Simulation summary

Within HSE06, the (H_i–C_Al) defect complex in sapphire (Al2O3) (charge -1, spin 1/2, about C1 symmetry, nucleus: Al with 6 O at 1.83 to 2.02 Å, 2.94 Å from the atom with the most spin) (remark: this charge is never the stable one; the isotropic part lacks core polarization) is found to have an isotropic ²⁷Al HFCC of 7.60 MHz and an axial part b of the aluminum-27 hyperfine interaction (A∥ = A_iso + 2b) of 1.05 MHz.
Within r2SCAN on HSE06 geometries, the (V_Ga–Al_Ga) defect complex in monoclinic Ga2O3 (charge -1, spin 1, on the Ga site with 4 O at a mean 1.84 Å and the Ga site with 4 O at a mean 1.84 Å, about C2h symmetry, nucleus: Al with 6 O at 1.91 to 1.98 Å, part of the defect, 3.73 Å from the atom with the most spin) (remark: the isotropic part lacks core polarization) is found to have an isotropic ²⁷Al HFCC of -1.46 MHz and an axial part b of the aluminum-27 hyperfine interaction (A∥ = A_iso + 2b) of 0.38 MHz.